First-principles data

formula & symmetry & theory & heat of formation [eV atom⁻¹] \\
\hline
CaMgZn2O4 & Cmmm & r2SCAN & -2.27 \\
Hf2Nb9Tc & C2/m & r2SCAN & -0.08 \\
trigonal Sc2S & P-3m1, #164 & r2SCAN & -1.40 \\
tetragonal Sr2RhVO6 & I4/m, #87 & r2SCAN+U & -2.49 \\
rhombohedral PdGaO2 & R-3m, #166 & r2SCAN & -1.43 \\
AuAlO2 & R-3m & r2SCAN & -2.08 \\
tetragonal Zn11Pb & I41/amd, #141 & r2SCAN & 0.03 \\
orthorhombic MgSnO2F2 & Pmma, #51 & r2SCAN & -2.83 \\
rhombohedral KGeSb & R3m, #160 & HSEsol & -0.29 \\
CaLu2O4 & Fd-3m & HSEsol & -3.55 \\
TiWC2 & R-3m & PBEsol & -0.50 \\
orthorhombic Li2CuPO4 & Pmn21, #31 & r2SCAN+U & -2.24 \\
monoclinic LiAgSe2 & P21/c, #14 & r2SCAN+rVV10 & -0.48 \\
ZnBi2 & P41212 & HSE06 & 0.07 \\
rhombohedral Nb2FeCoSnSb & R3m, #160 & r2SCAN+rVV10 & -0.29 \\
cubic Si2O3Cl2 & I213, #199 & r2SCAN & -2.44 \\